DFT results

When monoclinic Cd$_{4}$S$_{3}$Te (010) (Cm) (8.5-Å-thick slab) is calculated with vdW-DF3-opt1, the calculated smallest direct gap is 1.533 eV.
We ran r2SCAN+rVV10 on Ir replacing Co (IrCo) in cubic TaCoSr$_{2}$O$_{6}$ (Fm$\bar{3}$m) (on 1 of 4 sublattice sites) (remark: doubtful: the cells may be in different spin or electronic states, so their differences needn't come from the stated change) and found that its calculated gap between filled and empty levels is 0.000 eV.
When tetragonal Ni$_{8}$Sb (I4/mmm) is calculated with PBEsol, the magnetic moment is 0.20 μB/atom.
We ran SOGGA on a neutral O monovacancy (v$_{\mathrm{O}}$) (2-fold site) in monoclinic V$_{2}$Mg$_{2}$O$_{7}$ (C2/m) (33-site supercell) (remark: doubtful) and found that its calculated widest gap near the Fermi level is 2.435 eV.
We ran r2SCAN+rVV10 on Pd5HgAs (P4/mmm) and found that its density of states within about 0.4 eV of the Fermi level is 0.393 states/eV per atom.
When a sheet of Sb6SeTe8 (C2/m) (1 layer) is calculated with rVV10, the cleavage energy is 0.43 J/m2.
When Pt replacing Si (PtSi) in ThSi2-type YSi$_{2}$ (I4$_{1}$/amd) (on 1 of 20 sublattice sites) is calculated with r2SCAN, the substitution energy is -3.45 eV.
We ran PBEsol on the (110) surface of Ru2GeSi (Fm-3m) (6.3 Å film) and found that its density of states within about 0.2 eV of the Fermi level is 0.610 states/eV per atom.
When the (010) surface of NaCdAs (Pnma) (8.9 Å film) is calculated with WC, the electron affinity is 3.52 eV.
We ran r2SCAN on tetragonal SnRaLiNaSe$_{4}$ (I$\bar{4}$) and found that its formation energy is -1.34 eV/atom.
When trigonal VW$_{3}$S$_{5}$Se$_{3}$ (P3m1) is calculated with BEEF-vdW, the density of states within about 0.4 eV of the Fermi level is 0.158 states/eV per atom, the spin polarisation near the Fermi level is -30.89 % and the largest spin moment on one atom is 0.890 μB.
We ran optB86b-vdW on Hg substituting for Zn (site 1 of 2) in MgZnO2 (Pmma) (1 in 8) (remark: doubtful: it includes the strain energy of another functional's geometry) and found that its substitution energy is 3.59 eV.
When a neutral F vacancy (3-fold site) in V2OF4 (P-1) (28-atom cell) is calculated with r2SCAN, the net spin moment of the cell is 17 μB and the largest spin moment on one atom is 1.735 μB.
We ran r2SCAN on Pd replacing Cu (PdCu) (site 1 of 2) in hexagonal GaZnCu$_{6}$ (P$\bar{6}$m2) (on 1 of 18 sublattice sites) and found that its density of states within about 0.4 eV of the Fermi level is 0.274 states/eV per atom.
When monoclinic Ga$_{2}$Ba$_{3}$ (110) (C2/c) (18.4-Å-thick slab) is calculated with r2SCAN+SOC, the work function is 2.22 eV.
When tetragonal Zn$_{4}$PtY$_{5}$ (P4/mmm) is calculated with HSE06 (remark: doubtful: it includes the strain energy of another functional's geometry), the formation energy is -0.60 eV/atom.